Formula & Space group & System & Functional & Result \\
\hline
ZrNbRuC(11$\bar{2}$0) slab & P$\bar{6}$m2 & t$_{film}$ = 7.8 Å & GGA-PBEsol & surface energy γ 2.37 J/m^2 \\
TiAuZn$_2$ & Fm$\bar{3}$m & - & r²SCAN & ΔE$_f$ -0.23 eV atom⁻¹ \\
InAlAsSb & Pmmn & (100) surface, 12.5 Å film & GGA-PBEsol & mean NN distance 2.712 Å; distance between the top and bottom atomic planes of the slab 10.82 Å; separation of the closest pair of atoms 2.539 Å \\
Zr$_3$Pd$_2$Zn & P4mm & Au$_\text{Pd}$ (13-fold site), site fraction 1/8 & MACE-MPA-0 (machine-learned potential) & substitution energy 0.45 eV \\